First-principles data

## Cd1 Mn3 O4 (space group #121)
r2SCAN+U results
site magnetic moment (max.): 4.01 μ_B
spontaneous magnetization: 0.00 T
energy of the lowest non-ferromagnetic order relative to the ferromagnetic state: -102 meV per magnetic atom

## Pa1 Te8 U1 (space group #124)
r2SCAN results
remark: the magnetic order is undecided
site magnetic moment (max.): 2.30 μ_B
spontaneous magnetization: 0.00 T
magnitude of the spin polarisation of the Fermi-level density of states: 0.0 %
energy of the lowest non-ferromagnetic order relative to the ferromagnetic state: -2 meV per magnetic atom